With r2SCAN, we obtain for orthorhombic La₄PdPt₃P₂As₂O₄ (space group No. 42) a density of states within about 0.4 eV of the Fermi energy of 0.360 states/eV per atom.

With mBEEF, we obtain for orthorhombic IrIn₂BiO₈(010) (space group No. 65) (10.4 Å film) (remark: not the ground state) a density of states within about 0.2 eV of the Fermi energy of 0.125 states/eV per atom, a spin polarization near EF of 18.78 % and a largest on-site spin moment of 1.064 μB.

With PET-OMat-S (machine-learned potential), we obtain for anti-bixbyite Mg₃N₂ a formation energy of -0.80 eV/atom. In the lab, it shows a formation enthalpy of -461 kJ/mol (cubic).

With HSE06, we obtain for tetragonal Mn₂Fe₃Pd₃Ni₂(110) (space group No. 99) (7.6 Å film) (remark: not the ground state; doubtful: it includes the strain energy of another functional's geometry) a surface energy σ of 1.46 J/m2.

With HSE06, we obtain for a neutral copper antisite on the antimony site (site 1 of 3) in monoclinic Cu₁₁Sb₃ (space group No. 6) (28-atom cell) a density of states within about 0.4 eV of the Fermi energy of 0.201 states/eV per atom.

With LDA, we obtain for Ca3GeN3 (space group R-3) an average electron effective mass of 0.95 m_e.

With LDA, we obtain for hafnium at the tungsten position in 2H-WTe₂ (1 in 8) a calculated energy separation between the highest filled and lowest empty states of 0.017 eV.

With PBEsol, we obtain for orthorhombic BeHgZnTe₃ (space group No. 44) an average electron effective mass of 0.08 m_e.

With r2SCAN+SOC, we obtain for chlorine at the sulfur position in cubic HgZn₃S₄ (space group No. 215) (12.5% Cl) a calculated largest eigenvalue gap in the neighborhood of the Fermi level of 1.513 eV and a calculated energy separation between the highest filled and lowest empty states of 0.000 eV.

With LDA, we obtain for a neutral silicon antisite on the carbon site in triclinic SnSi₆C (space group No. 1) (32-atom cell, from the pure elements) (remark: doubtful: it includes the strain energy of another functional's geometry) a ΔEf of -1.42 eV.

Calculations on the (110) surface of MgLa2Al (space group P4/mmm) (5.3 Å film) with HSE06 yield a work function of 3.26 eV.

With HISS, we obtain for tetragonal PdS(101) (space group No. 131) (12.1 Å film) a calculated bandgap of 1.71 eV. Measurements on PdS (P42/m) find a band gap of 1.6 eV (approximate, n-type).

With LDA, we obtain for orthorhombic ZrNiSi₂(001) (space group No. 63) (3.8 Å film) a density of states within about 0.2 eV of the Fermi energy of 0.688 states/eV per atom.

Calculations on Cd3HgS4 (space group Pm-3m) with WC yield a density of states within about 0.4 eV of the Fermi energy of 0.168 states/eV per atom.

With SevenNet-l3i5 (machine-learned potential), we obtain for trigonal RhCo₃Ni₂ (space group No. 156) a frequency of the lowest Γ-point optical mode (negative values denote imaginary frequencies) of 57.72 1/cm.

With WC, we obtain for a neutral La vacancy (next to 9 Te) in La4SbTe7 (space group P-4m2) (24-atom cell) (remark: doubtful) a density of states within about 0.4 eV of the Fermi energy of 0.388 states/eV per atom.